Simulation summary

1. Cs3YSc2Se6 (C2/m): r²SCAN+rVV10 a-axis hole mass mh,a 0.50 m_0, hole effective mass along the b axis 0.50 m_0, effective hole mass along the ab-plane normal 4.5 m_0
2. Li8PtO6 (#148): DFT (r2SCAN) basal-plane hole effective mass 3.1 m_0, m*h,∥c 2.4 m_0